Calculated properties

r2SCAN+rVV10 gives an O vacancy near the interface of amorphous Al2O3 on monolayer WSe2 (distance to interface 2 = 4.3 Å, in a-Al2O3, Al coordination number 3) (remark: one site in one model; shallow levels aren't counted; includes a wider rearrangement of the stack; the defect moves or rebonds away from this site; a lower structure may be missing) a stable charge state across the band gap of monolayer WSe2 of 2 e.